Formula	Space group	System	Method	Remark	Result
near-surface diffusion of H deeper into Al/Ni-terminated NiAl(110)	-	1.4 H atoms/nm², from its most stable site on the surface to that up to 2.15 Å deep	BEEF-vdW on rescaled rev-vdW-DF2 geometries	not checked against measurements	overall activation energy (no ZPE) 1.27 eV
amorphous InGaZnO_x (In/Ga/Zn molar ratio 2/1/1)	-	O atom (bonded to 1 In, 1 Ga and 1 Zn; 2.96 Å from the defect) at an O vacancy (charge 0; the missing O was bonded to 1 In, 1 Ga and 1 Zn; nearest metals Zn at 1.5 Å, Ga at 1.7 Å, In at 2.1 Å, Ga at 2.9 Å and Zn at 3.5 Å)	HSE06 on r2SCAN geometries	such values missed their lab check; a learned potential made the glass	electric quadrupole coupling constant C_Q of the O-17 nucleus 4.26 MHz
alpha-Al2O3	R-3c	N on O's site next to a vacancy of O, charge -1, C1 symmetry, local vibrational mode: the only one	RPBE at r2SCAN's lattice	its lab check passed, but had no case like this	harmonic vibrational wavenumber 928 cm⁻¹
hafnium dioxide	No. 29	phosphorus at an interstitial site, in the lowest form on its migration path	DFT-HSE06	a rival form or path lies close; not checked against measurements	lowest principal value of the elastic dipole tensor for q = -1, E_F = E_VBM (positive = expansive) 18.7 eV; intermediate principal value of the force dipole tensor (elastic dipole, positive for dilation of the crystal) in the -1 charge state, E_F at the valence band top 33.7 eV; most positive principal value of the elastic dipole tensor for charge state -1, Fermi level pinned at the VBM (positive for an expansive defect) 39.1 eV
CuAu-I ordered GaInAs2	No. 115	gallium antisite on the arsenic site, In and Ga in alternate (001) planes (the real alloy is mostly random), charge 0, atom: As with 2 Ga at 2.50 to 2.51 Å and 2 In at 2.68 to 2.74 Å, 3.9 Å from the defect	PBEsol ΔSCF on r2SCAN geometries	such values missed their lab check; one k-point can split like atoms by about 0.3 eV	As 3d binding energy shift with respect to the pristine bulk 0.09 eV
clean NiSi(010) slab (Miller indices referred to the Pnma cell with b shortest)	-	surface Si atom (bonded to 4 Ni and Si, and to O of the adsorbate; level with the adsorbate-free surface's top heavy atom) beside reacted MoOCl4 (split into Cl3MoO (on Ni and Si) and Cl (on Si)), coverage 0.89 per nm²	r2SCAN on r2SCAN+rVV10 geometries	the thin slab distorts; the surface is metastable, as it has a lower form; other products may be lower	ground-state Bader charge of Si 1.02 e; Bader charge on Si in the core-hole state, including the charge of the hole 0.38 e
indium- and yttrium-codoped wurtzite AlN, with 12.5% and 12.5% of cation sites occupied, respectively	-	stress-free, one quasi-random Al36In6Y6N48 cell	DFT-PBEsol	-	static k value perpendicular to the c-axis at fixed strain 9.84; static dielectric constant parallel to c at constant strain, ε_∥^S 12.10
bare CoSi2(111), ending in a Si-Co-Si trilayer	-	surface Co atom (bonded to 7 Si, and to Cl of the adsorbate; 0.5 Å below the adsorbate-free surface's top heavy atom) beside reacted BCl3 (split into BCl2 (on Co and Si) and Cl (on Co and Si)), coverage 0.91 per nm²	PBEsol ΔSCF on r2SCAN+rVV10 geometries	its lab check passed, but had no case like this; other products may be lower	Co 2p3/2 relative binding energy (substrate line set to zero) -0.29 eV